Computed values

Task: estimate the LC-ωPBE-D3(BJ)/SMD//B3LYP-D4 result for the aqueous cleavage of the Ga-As bond of GaCl2(H2O)-AsH2 (a cluster model of GaAs) by acid hydrolysis with H3O⁺ (3 further explicit waters, etchant at 1 mol/L, hydrolysis) (remark: this method missed its lab check; includes the metal's uptake of water; the metal may hold too few waters).
Answer: Gibbs energy of the reactant complex relative to the separated reactants (25 °C) 26.5 kJ/mol, Gibbs energy of the first transition state relative to the separated reactants (H transfer, 25 °C) 51.1 kJ/mol, Gibbs energy of the intermediate relative to the separated reactants (with the bond whole and no new group other than water on the metal, 25 °C) 13.1 kJ/mol and Gibbs energy of the product complex relative to the separated reactants (25 °C) 11.8 kJ/mol